Calculated properties

Ca7Sn2GeN2 [Cmmm] | DFT (r2SCAN) | field gradient Vzz (Sn): -26.7 ×10²¹ V/m² | field gradient's asymmetry (Sn): 0.37 | field gradient Vzz (Ge): -1.52 ×10²¹ V/m² | field gradient's asymmetry (Ge): 0.80 | quadrupole coupling size (Ge): 7.18 MHz | highest NQR line (Ge): 1.13 MHz
Ga4SbAs3 [P-43m] | r2SCAN+rVV10 | hydrostatic bulk modulus: 68.9 GPa
B8 beryllium selenide | r2SCAN + SOC | valence spin splitting: 0.00 meV | valence spin splitting coefficient α: 0.00 eV Å | conduction spin splitting: 0.00 meV | conduction spin splitting coefficient α: 0.00 eV Å
FeZn [P4/mmm] | DFT (r2SCAN) | net magnetic moment: 1.3 μB per atom
CsFe(SeO4)2 [P-3m1] | r2SCAN+U | electron density of states mass: 6.0 m_e | effective density of conduction states at 300 K: 3.7e+20 per cm³ | distance to the next conduction band of its spin: 0.13 eV | hole mass: 6.8 m_e | hole density of states mass: 10 m_e | effective density of valence states at 300 K: 8.2e+20 per cm³
Lu2WO6 [C2/c] | DFT (r2SCAN) | mean Bader basin volume (Lu): 11.6 Å³ | mean Bader basin volume (W): 9.4 Å³ | mean Bader basin volume (O): 12.8 Å³
Fr2PtH4 [I4/mmm] | r2SCAN+rVV10 | electron density of states mass: 0.83 m_e | effective density of conduction states at 300 K: 1.9e+19 per cm³ | distance to the next conduction band: 1.24 eV | hole mass: 6.0 m_e | hole density of states mass: 11 m_e | effective density of valence states at 300 K: 8.6e+20 per cm³
Cs2CaCdBi2 [P-4m2] | r2SCAN shifted to the HSE06 gap + SOC | theoretical onset above band gap: 0.24 eV | onset of direct absorption at 10 per μm: 1.54 eV | direct absorption at 589 nm: 23 per μm | efficiency of an ideal solar cell 0.5 μm thick by direct absorption: 5.2 %